[DFT (r2SCAN)] tetragonal HfRh4 (space group I4/m): elastic tensor component C16 = -26.8 GPa